{"compound": "Zn2SnO4 (P4122) with 25% Sb substitution for Sn (3.1×10²¹ cm⁻³)", "system": "periodic charge-neutral doping, pristine r2SCAN lattice constants, SOC not included", "method": "LAK on r2SCAN geometries", "remark": "the same calculation in HSE06 missed its lab check", "calculated ΔEg on doping (host-like band edges) [eV]": -0.235}